DFT results

Calculations on trigonal BaInPbH in P3m1 with HSE06 yield a calculated VBM–CBM gap of 0.16 eV.
With HSE06, we obtain for orthorhombic Cs₂PdBiP in Ama2 a calculated VBM–CBM gap of 1.34 eV.
Calculations on orthorhombic Cs₂HgSn in Cmcm (spin-restricted) with r2SCAN yield a calculated VBM–CBM gap of 0.57 eV.
With HSE06, we obtain for LiBeAs in R3m a calculated VBM–CBM gap of 1.66 eV.
Calculations on tetragonal Rb₂SrTa₂O₇ in I4/mmm with r2SCAN yield a calculated VBM–CBM gap of 2.61 eV.
With r2SCAN+U, we obtain for monoclinic CrTi₂O₆ in C2/m a calculated VBM–CBM gap of 0.38 eV.
Calculations on orthorhombic FeSbAs in Pmn2₁ with HSE06 yield a calculated VBM–CBM gap of 0.00 eV.
Calculations on rhombohedral LuBiO₃ in R3c with DD-r2SCANH with spin-orbit coupling yield a calculated VBM–CBM gap of 4.26 eV.
Calculations on monoclinic PbLuAuSe₃ in C2/m with HSE06 yield a calculated VBM–CBM gap of 1.78 eV.
Calculations on trigonal Rb₂AgSbI₆ in P3̄ with HSE06 yield a calculated VBM–CBM gap of 2.80 eV.
With HSE06, we obtain for tetragonal SnI₂F₂ in I4/mmm a calculated VBM–CBM gap of 1.35 eV.
Calculations on monoclinic La₃BiS₆ in P2₁/m with HSE06 yield a calculated VBM–CBM gap of 1.74 eV.